Computed values

- solid Fe(C16H22Si2) (C16H22Si2 has SMILES C=C([Si](C)(C)[c-]1cccc1)[Si](C)(C)[c-]1cccc1), molecular crystal, space group P21/c, 4 formula units per primitive cell: rev-vdW-DF2 (remark: this method missed its lab check on differences between like compounds; this functional's sublimation energies depend on the pseudopotentials) static energy of sublimation ΔE$_{sub}$, phonons and molecular vibrations excluded 113.9 kJ/mol, subl. enthalpy (298 K, ΔE$_{static}$ − 2RT approximation) 109.0 kJ/mol, E$_{coh}$ (relative to isolated molecules at the in-crystal geometry) 117.9 kJ/mol, energy change on relaxing an isolated molecule from its crystal geometry -4.0 kJ/mol
- direct conversion of solid CdBr$_{2}$ into CdBr$_{2}$ vapor, layered structure, space group P63mc, 2 formula units per primitive cell: PBE0-D4//rev-vdW-DF2 (remark: the same calculation in rev-vdW-DF2 missed its lab check on differences between like compounds) static energy of sublimation ΔE$_{sub}$, phonons and molecular vibrations excluded 171.3 kJ/mol, heat of sublimation at 298 K 167.8 kJ/mol, D4 London dispersion contribution to the sublimation energy (no vibrations) 70.2 kJ/mol
- solid Pr(C13H23)3 (C13H23 has SMILES C=C(C=C([CH2-])C(C)(C)C)C(C)(C)C), molecular crystal, space group P-1, 2 formula units per primitive cell: r²SCAN-D4//rev-vdW-DF2 (remark: the same calculation in rev-vdW-DF2 missed its lab check on differences between like compounds) static energy of sublimation ΔE$_{sub}$, phonons and molecular vibrations excluded 145.0 kJ/mol, subl. enthalpy (298 K, ΔE$_{static}$ − 2RT approximation) 140.1 kJ/mol, D4 London dispersion contribution to the sublimation energy (no vibrations) 111.3 kJ/mol
- solid C24H43O5Sb (SMILES CC[O][Sb]12([O]C(C(C)(C)C)=CC(C(C)(C)C)=[O+]1)[O]C(C(C)(C)C)=C[C-](C(C)(C)C)[O]2), molecular crystal, space group C2/c, 4 formula units per primitive cell, an ordered model of a disordered crystal: r²SCAN-D4//rev-vdW-DF2 (remark: the same calculation in rev-vdW-DF2 missed its lab check on differences between like compounds) static energy of sublimation ΔE$_{sub}$, phonons and molecular vibrations excluded 126.8 kJ/mol, subl. enthalpy (298 K, ΔE$_{static}$ − 2RT approximation) 121.9 kJ/mol, D4 London dispersion contribution to the sublimation energy (no vibrations) 96.1 kJ/mol
- sublimation Ti2(C7H12N3)4(NtBu)2(s) → Ti2(C7H12N3)4(NtBu)2(g) (C7H12N3 has SMILES C1CN=C2[N-]CCCN2C1), molecular crystal, space group Pbca, 4 formula units per primitive cell: r²SCAN+rVV10//rev-vdW-DF2 (remark: the same calculation in rev-vdW-DF2 missed its lab check on differences between like compounds) static energy of sublimation ΔE$_{sub}$, phonons and molecular vibrations excluded 236.4 kJ/mol, subl. enthalpy (298 K, ΔE$_{static}$ − 2RT approximation) 231.4 kJ/mol
- solid Pb(C14H23)2 (C14H23 has SMILES CC(C)c1cc(C(C)C)c(C(C)C)[cH-]1), molecular crystal, space group P-1, 1 formula unit per primitive cell: PBE0-D4//rev-vdW-DF2 (remark: the same calculation in rev-vdW-DF2 missed its lab check on differences between like compounds) static energy of sublimation ΔE$_{sub}$, phonons and molecular vibrations excluded 127.6 kJ/mol, heat of sublimation at 298 K 124.2 kJ/mol, D4 London dispersion contribution to the sublimation energy (no vibrations) 153.0 kJ/mol
- sublimation Al2(CH2SiMe3)4(OiPr)2(s) → Al2(CH2SiMe3)4(OiPr)2(g) (CH2SiMe3 has SMILES C[Si](C)(C)[CH2-]), molecular crystal, space group P-1, 2 formula units per primitive cell, hypothetical packing copied from the In analogue: rev-vdW-DF2 (remark: this method missed its lab check on differences between like compounds; this functional's sublimation energies depend on the pseudopotentials) static energy of sublimation ΔE$_{sub}$, phonons and molecular vibrations excluded 158.7 kJ/mol, subl. enthalpy (298 K, ΔE$_{static}$ − 2RT approximation) 153.8 kJ/mol, E$_{coh}$ (relative to isolated molecules at the in-crystal geometry) 169.0 kJ/mol, energy change on relaxing an isolated molecule from its crystal geometry -10.3 kJ/mol
- solid Fe(C19H33)(C5H5) (C19H33 has SMILES CCCCCCCCCCCCCCc1ccc[cH-]1), molecular crystal, space group C2/c, 4 formula units per primitive cell: r²SCAN-D4//rev-vdW-DF2 (remark: the same calculation in rev-vdW-DF2 missed its lab check on differences between like compounds) static energy of sublimation ΔE$_{sub}$, phonons and molecular vibrations excluded 164.7 kJ/mol, subl. enthalpy (298 K, ΔE$_{static}$ − 2RT approximation) 159.7 kJ/mol, D4 London dispersion contribution to the sublimation energy (no vibrations) 108.3 kJ/mol
- sublimation Al2(C9H14N2)2(Me)2(s) → Al2(C9H14N2)2(Me)2(g) (C9H14N2 has SMILES CC(C)(C)[N-]Cc1ccc[n-]1), molecular crystal, space group C2/c, 4 formula units per primitive cell: PBE0-D4//rev-vdW-DF2 (remark: the same calculation in rev-vdW-DF2 missed its lab check on differences between like compounds) static energy of sublimation ΔE$_{sub}$, phonons and molecular vibrations excluded 141.6 kJ/mol, subl. enthalpy (298 K, ΔE$_{static}$ − 2RT approximation) 136.6 kJ/mol, D4 London dispersion contribution to the sublimation energy (no vibrations) 135.9 kJ/mol
- solid Hf(C7H14NO)4 (C7H14NO has SMILES CC(C)N=C([O-])C(C)C), molecular crystal, space group P-1, 4 formula units per primitive cell, hypothetical packing copied from the Zr analogue: r²SCAN-D4//rev-vdW-DF2 (remark: the same calculation in rev-vdW-DF2 missed its lab check on differences between like compounds) static energy of sublimation ΔE$_{sub}$, phonons and molecular vibrations excluded 131.9 kJ/mol, subl. enthalpy (298 K, ΔE$_{static}$ − 2RT approximation) 127.0 kJ/mol, D4 London dispersion contribution to the sublimation energy (no vibrations) 98.6 kJ/mol
- solid Re(C5HMe4)O3 (C5HMe4 has SMILES Cc1c(C)c(C)[cH-]c1C), molecular crystal, space group P21/c: rev-vdW-DF2 (remark: this method missed its lab check on differences between like compounds; this functional's sublimation energies depend on the pseudopotentials) static energy of sublimation ΔE$_{sub}$, phonons and molecular vibrations excluded 126.1 kJ/mol, heat of sublimation at 298 K 120.4 kJ/mol, E$_{coh}$ (relative to isolated molecules at the in-crystal geometry) 130.3 kJ/mol, energy change on relaxing an isolated molecule from its crystal geometry -4.2 kJ/mol
- sublimation 1/2 In2(C8H15N2)2(Et)4(s) → InC12H25N2(g) (C8H15N2 has SMILES CCC(C)N=C1CCC[N-]1), molecular crystal, space group P21/c, 2 formula units per primitive cell, hypothetical packing copied from the Al analogue: r²SCAN+rVV10//rev-vdW-DF2 (remark: the same calculation in rev-vdW-DF2 missed its lab check on differences between like compounds; the real compound may be bridged, and far less volatile) static energy of sublimation ΔE$_{sub}$, phonons and molecular vibrations excluded 126.9 kJ/mol, subl. enthalpy (298 K, ΔE$_{static}$ − 2RT approximation) 121.9 kJ/mol
- Mn(C$_{9}$H$_{9}$S)(CO)$_{3}$ (solid), molecular crystal, space group P21/m, 2 formula units per primitive cell: r²SCAN-D4//rev-vdW-DF2 (remark: the same calculation in rev-vdW-DF2 missed its lab check on differences between like compounds) static energy of sublimation ΔE$_{sub}$, phonons and molecular vibrations excluded 103.4 kJ/mol, heat of sublimation at 298 K 98.2 kJ/mol, D4 London dispersion contribution to the sublimation energy (no vibrations) 60.6 kJ/mol
- solid Fe(C12H20P)2 (C12H20P has SMILES CCc1[p-]c(CC)c(CC)c1CC), molecular crystal, space group C2/c, 4 formula units per primitive cell: rev-vdW-DF2 (remark: this method missed its lab check on differences between like compounds; this functional's sublimation energies depend on the pseudopotentials) static energy of sublimation ΔE$_{sub}$, phonons and molecular vibrations excluded 153.7 kJ/mol, subl. enthalpy (298 K, ΔE$_{static}$ − 2RT approximation) 148.7 kJ/mol, E$_{coh}$ (relative to isolated molecules at the in-crystal geometry) 157.3 kJ/mol, energy change on relaxing an isolated molecule from its crystal geometry -3.6 kJ/mol
- sublimation Ga2(C12H26N2O2)2(Me)2(s) → Ga2(C12H26N2O2)2(Me)2(g) (C12H26N2O2 has SMILES CN(C)CCN(CC(C)(C)[O-])CC(C)(C)[O-]), molecular crystal, space group P21/c, 2 formula units per primitive cell, hypothetical packing copied from the Al analogue: r²SCAN+rVV10//rev-vdW-DF2 (remark: the same calculation in rev-vdW-DF2 missed its lab check on differences between like compounds) static energy of sublimation ΔE$_{sub}$, phonons and molecular vibrations excluded 190.9 kJ/mol, subl. enthalpy (298 K, ΔE$_{static}$ − 2RT approximation) 185.9 kJ/mol
- solid Mg(C13H19N2)2 (C13H19N2 has SMILES CC(C)N=c1cccccc1[N-]C(C)C), molecular crystal, space group P21/c, 4 formula units per primitive cell: r²SCAN-D4//rev-vdW-DF2 (remark: the same calculation in rev-vdW-DF2 missed its lab check on differences between like compounds) static energy of sublimation ΔE$_{sub}$, phonons and molecular vibrations excluded 153.2 kJ/mol, subl. enthalpy (298 K, ΔE$_{static}$ − 2RT approximation) 148.3 kJ/mol, D4 London dispersion contribution to the sublimation energy (no vibrations) 104.8 kJ/mol
- solid FeTi2(OiPr)9Cl, molecular crystal, space group P-1, 2 formula units per primitive cell, an ordered model of a disordered crystal: PBE0-D4//rev-vdW-DF2 (remark: the same calculation in rev-vdW-DF2 missed its lab check on differences between like compounds) static energy of sublimation ΔE$_{sub}$, phonons and molecular vibrations excluded 142.6 kJ/mol, subl. enthalpy (298 K, ΔE$_{static}$ − 2RT approximation) 137.7 kJ/mol, D4 London dispersion contribution to the sublimation energy (no vibrations) 160.3 kJ/mol
- solid Cu4Ni2(dmae)4(acac)2(OH)2Cl4, molecular crystal, space group P21/c, 2 formula units per primitive cell: rev-vdW-DF2 (remark: this method missed its lab check on differences between like compounds; the crystal's electronic state is unsure; this functional's sublimation energies depend on the pseudopotentials) static energy of sublimation ΔE$_{sub}$, phonons and molecular vibrations excluded 243.8 kJ/mol, subl. enthalpy (298 K, ΔE$_{static}$ − 2RT approximation) 238.9 kJ/mol, E$_{coh}$ (relative to isolated molecules at the in-crystal geometry) 265.6 kJ/mol, energy change on relaxing an isolated molecule from its crystal geometry -21.8 kJ/mol
- solid Pt(C12H27O4Si)(cod)(Me) (C12H27O4Si has SMILES CC(C)(C)O[Si]([O-])(OC(C)(C)C)OC(C)(C)C), molecular crystal, space group P21/c, 4 formula units per primitive cell: r²SCAN-D4//rev-vdW-DF2 (remark: the same calculation in rev-vdW-DF2 missed its lab check on differences between like compounds) static energy of sublimation ΔE$_{sub}$, phonons and molecular vibrations excluded 122.0 kJ/mol, subl. enthalpy (298 K, ΔE$_{static}$ − 2RT approximation) 117.0 kJ/mol, D4 London dispersion contribution to the sublimation energy (no vibrations) 88.4 kJ/mol